DFT results

[Ga(NH<sub>3</sub>)<sub>2</sub>(OH)(H<sub>2</sub>O)<sub>3</sub>]2+ in water, singlet with an octahedral ligand arrangement by ωB97M-V/SMD//B3LYP-D4 with no outer waters -> intrinsic atomic orbital charge on Ga 1.33 e, mean intrinsic atomic orbital charge per ammonia ligand 0.31 e, mean intrinsic atomic orbital charge per water ligand 0.21 e, intrinsic atomic orbital charge on the hydroxide ligand -0.57 e, intrinsic atomic orbital charge on the most positive H 0.444 e
supported Mo_6 cluster on θ-TaN(0001) terminated by a complete NH layer at the next N positions, lowest-energy structure found, unreacted with the surface by PBEsol (remark: the same calculation in r2SCAN+rVV10 missed its lab check; a larger cell may hold a lower, longer shape; rests on an intact structure that is metastable against reacting with the surface; an idealized termination) -> binding energy per atom against isolated adatoms (positive if bound) 1.02 eV, energy per atom relative to the bulk metal 2.40 eV, binding energy per atom against free atoms (positive if bound) 4.72 eV, energy to split into adsorbed clusters of 4 and 2 atoms 1.80 eV, energy to split into adsorbed clusters of 3 and 3 atoms 1.68 eV
rhodium metal in Fm-3m, #225, Te replacing Rh at the coherent twin interface with (111) twin plane by RPBE on r²SCAN geometries (remark: not checked against measurements) -> segregation energy (on the site nearest the fault plane, negative if bound) -0.041 eV, segregation energy (on the lowest site near the fault, negative if bound) -0.043 eV
single Zr adatom on the Zr(0001) surface by transition-state theory on PBEsol (remark: the same calculation in r2SCAN+rVV10 missed its lab check on barriers; only a scale, as the barrier is under 3 kT) -> rate per path of hopping in the easiest direction (25 °C) 1.1e+11 s⁻¹, rate per path of hopping in the easiest direction (100 °C) 1.8e+11 s⁻¹, rate per path of hopping in the easiest direction (250 °C) 3.2e+11 s⁻¹, rate per path of hopping in the easiest direction (400 °C) 4.5e+11 s⁻¹
a free-standing (110) film of 6 cation layers cut from tetragonal (P42/nmc) HfO2, indexed on a 3.6 × 3.6 × 5.2 Å cell, in-plane lattice relaxed, with areas as cut, bare, held to its symmetry by r²SCAN+rVV10 (remark: not checked against measurements; keeps its phase only while its symmetry is held) -> spacing between cation layers 1 and 2 (counted from the surface, mean of both faces) 2.605 Å, spacing between cation layers 2 and 3 (counted from the surface, mean of both faces) 2.566 Å, spacing between cation layers 3 and 4 (counted from the surface, mean of both faces) 2.550 Å
the transition state of the gas-phase insertion Ti(CH3)Cl3 + SiH2 → Ti(SiH2Cl)(CH3)Cl2, singlet path, step 2 of 2 by ωB97X-D3(BJ) -> magnitude of the imaginary frequency 73 cm-1, total Hirshfeld charge on the first reactant's atoms -0.10 e
reaction Ru(dmbd)* + O* → Ru(CH3C(CH)C(CH2)CH3)* + OH* on Ru(10-11), dmbd: 2,3-dimethylbutadiene by rev-vdW-DF2 -> C-H distance in the transition state (breaking bond) 1.42 Å, H-O distance in the transition state (forming bond) 1.25 Å, magnitude of the transition state's imaginary frequency (rigid slab) 1486 cm-1, net Bader charge on the adsorbate in the transition state -0.68 e, zero-point correction to the forward barrier -0.12 eV
PSG with a cation fraction P/(P + Si) of 1/9 (model Si<sub>32</sub>P<sub>4</sub>O<sub>74</sub>), one H2 molecule, at the bottleneck of one simulation cell, within a ring of 6 Si and 6 O, centered 2.15 Å from the nearest atom of the unperturbed glass, shortest contact H···O 2.25 Å by r²SCAN+rVV10 (remark: not checked against measurements; the glass is a bond-switching model) -> barrier to permeation (highest point of the easiest path through the glass, relative to the free gas) 0.42 eV, barrier to diffusion (highest point of the easiest path through the glass, relative to the lowest site) 0.57 eV, zero-point correction to the barrier to permeation 0.15 eV